Computed values

We ran harmonic transition-state theory on RPBE//rev-vdW-DF2 on the reaction Mo(PF3)2* → Mo(PF3)* + PF3* on Mo(110) (remark: only an estimate, as no saddle converged) and found that its log10 of the forward rate constant in s⁻¹ (200 °C) is 7.9, its log10 of the forward rate constant in s⁻¹ (300 °C) is 8.7, its log10 of the forward rate constant in s⁻¹ (400 °C) is 9.3 and its log10 of the backward rate constant in s⁻¹ (300 °C, per site at unit coverages) is 11.4.
When the decomposition of surface-bound CHCCHCHCCH to surface-bound CHCCHCHCC and hydrogen adatom on Ru(10-11) is calculated with harmonic transition-state theory on optB88-vdW//rev-vdW-DF2 (remark: the same calculation in rev-vdW-DF2 missed its lab check on barriers), the log10 of the forward rate constant in s⁻¹ (200 °C) is 8.0, the log10 of the forward rate constant in s⁻¹ (300 °C) is 8.9, the log10 of the forward rate constant in s⁻¹ (400 °C) is 9.5, the log10 of the backward rate constant in s⁻¹ (300 °C, per site at unit coverages) is 5.6 and the log10 of the reaction probability per collision from the gas (300 °C) is 0.0.